Simulation summary

Si on S's site in 2H-MoS2 in P63/mmc was studied in DD-RSH-CAM (remark: not converged with the cell's size), where its classical electron capture barrier for charge state 0 equals 1.89 eV.
Hf_Ge in α-GeSe was studied in DD-RSH-CAM (remark: a less sure level), where its classical barrier for nonradiative hole capture in charge state +1 equals 0.59 eV.